At the HSE06 level, the (100) face of Ru2HoSi2 [I4/mmm, No. 139] (4.1-Å-thick slab) shows a magnetic moment of 0.86 μB/atom.

According to N12, Cu2AgAlNi12 [P-1, No. 2] has a magnetic moment of 0.24 μB/atom.

At the PBEsol level, Cr4CuZnSe8 [F-43m, No. 216] shows a magnetic moment of 0.79 μB/atom.

According to PBEsol, the (11-20) face of Mn2CaSb2 [P-3m1, No. 164] (8.3-Å-thick slab) (remark: not the ground state) has a magnetic moment of 1.43 μB/atom.

At the TM level, WNi3 [Pm-3m, No. 221] shows a magnetic moment of 0.45 μB/atom.

According to HSE06, the (001) face of potassium tetrachloridoferrate(III) (KFeCl4) [P21/c, No. 14] (14.6-Å-thick slab) has a magnetic moment of 0.83 μB/atom.

At the PBEsol+U level, Pb2CoGdSi [Fmm2, No. 42] shows a magnetic moment of 1.41 μB/atom.

According to HSE12s, NpOS [P4/nmm, No. 129] has a magnetic moment of 1.00 μB/atom.

According to r2SCAN+rVV10, trirutile nickel tantalate has a magnetic moment of 0.22 μB/atom.

According to r2SCAN+rVV10, the (001) face of CrNb4N5 [I4/m, No. 87] (6.5-Å-thick slab) has a magnetic moment of 0.34 μB/atom.

At the HSE06 level, Ni2FePt2Si2 [C2/m, No. 12] shows a magnetic moment of 0.43 μB/atom.

At the PBEsol level, Ga2Zn2Mn3 [C2/m, No. 12] shows a magnetic moment of 1.15 μB/atom.

According to HSE06+D3(BJ), TiBrClI [P21/m, No. 11] (remark: doubtful: the cell's symmetry or starting geometry may have kept it from a lower structure) has a magnetic moment of 0.06 μB/atom.

At the PBEsol level, the (001) surface of WV2O6 [P42/mnm] (17.2 Å film) (remark: doubtful: the cells may differ in a second way, such as a distortion that only some of them made, so their differences needn't come from the stated change) shows a magnetic moment of 0.20 μB/atom.

According to PBEsol, brannerite Ti2UO6 has a magnetic moment of 0.22 μB/atom.

At the r2SCAN+rVV10 level, Ni3Rh3IrW [P-4m2, No. 115] shows a magnetic moment of 0.42 μB/atom.